{"formula": "alpha-quartz SiO2", "sg": "P3221", "case": "Se on O's site, net spin 2 μB at charge +2 and 1 μB at charge +1, in a metastable form at charge +2", "xc": "HISS", "remark": "such values missed their lab check", "relaxation energy (charge +2, from the geometry of charge +1) [eV]": 2.59, "relaxation energy (charge +1, from the geometry of charge +2) [eV]": 1.74}
{"formula": "monoclinic HfO2", "sg": "P21/c", "case": "La on Hf's site, net spin 2 μB at charge +1 and 1 μB at charge 0", "xc": "DD-r2SCAN", "remark": "the same atoms are lower as another defect; from an extrapolated curve; such values missed their lab check", "relaxation energy (charge +1, from the geometry of charge 0) [eV]": 1.04, "Huang Rhys factor (charge +1, from the geometry of charge 0)": 27}